Simulation summary

| crystal | space group | case | functional | remark | incompressibility [GPa] | measured |
|---|---|---|---|---|---|---|
| RuNi2Ga | P4/mmm, #123 | - | r2SCAN | doubtful | 201 | - |
| YIn3C3 | P6_3/mmc, #194 | - | PBEsol | - | 122 | - |
| ScInSe2 | P-3m1 | - | PBEsol | - | 46 | - |
| Al4NP2Sb | Pmm2, #25 | - | PET-MAD-S 1.6 (machine-learned potential) | - | 85 | - |
| Tc3Si2Te6 | P-31c | - | PET-OMat-S (machine-learned potential) | - | 63 | - |
| Hf2CS | P63/mmc | on the lattice of Hf2CSe | PET-MAD-S 1.6 (machine-learned potential) | - | 137 | - |
| dhcp Pd | - | - | PET-MAD-S 1.6 (machine-learned potential) | - | 171 | Pd (fcc, Fm-3m): bulk modulus = 180.8 GPa |
| Pd3Al | Pm-3m | on the lattice of Pd3Sn | PBEsol | - | 113 | - |
| BaMgO2 | P4/mmm, #123 | - | HISS | - | 101 | - |
| Cs2AgCoCl6 | P-3m1 | - | PBEsol | - | 10 | - |
| Ga4SbN3 | P6_3mc, #186 | - | PBEsol | - | 112 | - |
| Hf2VB6 | P6/mmm | - | PET-MAD-S 1.6 (machine-learned potential) | - | 227 | - |